compound  symmetry  system  theory  formation energy [eV/atom]
cubic Ba2CePdO6  Fm-3m  -  r2SCAN  -2.58
orthorhombic Lu2MnPt2  Immm  -  r2SCAN  -1.06
orthorhombic MgTiMo2O6  Imm2  -  r2SCAN  -2.29
hexagonal LiBaAs  P6_3/mmc  -  r2SCAN+rVV10  -1.19
orthorhombic Cu2CdO3  Pmmn  -  r2SCAN  -0.89
CsTaSe3  P63/mmc  -  HSE06  -1.09
spinel HgCr2S4  -  -  PBE  -0.58
monoclinic Na2Be(CO3)2  C2/c  -  r2SCAN+rVV10  -2.00
hexagonal Zr5Bi3Se  P6_3/mcm  no spin  r2SCAN  -0.67
triclinic (SBr2Cl)(SO3Cl)  P-1  -  r2SCAN+D4  -0.62
cubic ZrCu4Al  F-43m  -  r2SCAN  -0.20
tetragonal CsMnVSe4  I-4  -  r2SCAN  -1.02
Rb2LiVCl6  R-3m  -  r2SCAN  -2.02
BaCuSF  P4/nmm  -  r2SCANh  -2.34
orthorhombic CdFeF4  Cmmm  -  r2SCAN+U  -2.49
tetragonal K3VO4  I-42m  -  r2SCAN+D3  -2.34